DFT results

- sulvanite-type copper tantalum selenide [P-43m, cubic]: HSE06 calculated smallest valence-to-conduction band separation at the same k-point 3.09 eV, theoretical density 6.01 g/cc, ΔE vs. competing phases -127 meV per atom
- orthorhombic BiSbS3 [Pnma, orthorhombic]: HSE06 calculated smallest valence-to-conduction band separation at the same k-point 1.79 eV
- monoclinic Na2SbAsSe4 [Pc, monoclinic]: HSE06 calculated smallest valence-to-conduction band separation at the same k-point 1.48 eV
- orthorhombic KAgCrO4 [Cmcm, orthorhombic], ISPIN = 1: r2SCAN+U calculated smallest valence-to-conduction band separation at the same k-point 1.68 eV
- hexagonal trisodium arsenide [P63/mmc, hexagonal]: HSE06 calculated smallest valence-to-conduction band separation at the same k-point 0.74 eV
- hexagonal FeO3F2 [P63/mmc, hexagonal]: HSE06 calculated smallest valence-to-conduction band separation at the same k-point 1.07 eV
- orthorhombic RbTe [Pmma, orthorhombic]: HSE06 calculated smallest valence-to-conduction band separation at the same k-point 1.56 eV
- monoclinic Rb2AuRhI6 [P21/c, monoclinic]: HSE06 calculated smallest valence-to-conduction band separation at the same k-point 0.91 eV
- tetragonal caustic soda [I41md, tetragonal]: r2SCAN calculated smallest valence-to-conduction band separation at the same k-point 4.29 eV
- monoclinic Na2Ca3Sb4 [P21, monoclinic]: HSE06 calculated smallest valence-to-conduction band separation at the same k-point 1.09 eV
- CsTlO2 [I-42d]: HSE06+D3 calculated smallest valence-to-conduction band separation at the same k-point 1.89 eV, theoretical density 7.31 g/cc, ΔE vs. competing phases -19 meV per atom
- double perovskite caesium silver antimony chloride [Fm-3m, cubic]: HSE06 calculated smallest valence-to-conduction band separation at the same k-point 3.29 eV, theoretical density 3.74 g/cc, ΔE vs. competing phases 2 meV per atom
- orthorhombic Li7N2F [Cmmm, orthorhombic]: r2SCANh calculated smallest valence-to-conduction band separation at the same k-point 3.58 eV, theoretical density 1.55 g/cc
- tetragonal SrCaCu2O4 [P4/mmm, tetragonal]: HSE06 calculated smallest valence-to-conduction band separation at the same k-point 2.84 eV
- Cs3TaS4 [I-43m]: HSE06 calculated smallest valence-to-conduction band separation at the same k-point 3.68 eV, bandgap calculated with spin–orbit coupling (SOC) 3.66 eV, theoretical density 3.83 g/cc, ΔE vs. competing phases 59 meV per atom
- triclinic barium disulfate [P-1, triclinic]: HSE06 calculated smallest valence-to-conduction band separation at the same k-point 7.37 eV, theoretical density 3.04 g/cc, ΔE vs. competing phases -13 meV per atom